DFT results

Q: What does DFT-PBEsol give for Rh4CuAl5 (101) (space group P4/mmm) (11.6 Å thick)?
A: The DOS within ~0.2 eV of E_F is 0.422 states/eV per atom.

Task: estimate the hybrid DFT (HSE06) result for ZrTaRu (100) (space group I4mm) (11.1 Å thick).
Answer: DOS within ~0.2 eV of E_F 0.468 states/eV per atom

Task: estimate the hybrid DFT (HSE06) result for V3W5 (110) (space group P4/mmm) (10.9 Å thick).
Answer: DOS within ~0.2 eV of E_F 0.543 states/eV per atom

Task: estimate the DFT-PBEsol result for Hf2Zn2Ga (110) (space group Cmmm) (12.0 Å thick).
Answer: DOS within ~0.2 eV of E_F 0.785 states/eV per atom

Task: estimate the SOGGA result for Mn2Ga2Sn (space group P-3m1).
Answer: DOS within ~0.2 eV of E_F 0.738 states/eV per atom, near-E_F spin polarization -57.78 % and highest spin moment of any atom 2.580 Bohr magnetons

Q: What does BEEF-vdW give for Nb5TiC6 (010) (space group C2/m) (4.7 Å thick)?
A: The DOS within ~0.2 eV of E_F is 0.676 states/eV per atom.

Q: What does r2SCAN+rVV10 give for a sheet of Ta2CrSe6 (space group C2/m) (1 layer)?
A: The DOS within ~0.2 eV of E_F is 0.288 states/eV per atom, the near-E_F spin polarization is -46.51 % and the highest spin moment of any atom is 2.927 Bohr magnetons.

Task: estimate the AM05 result for CaMgIn (001) (space group Pnma) (8.7 Å thick).
Answer: DOS within ~0.2 eV of E_F 0.812 states/eV per atom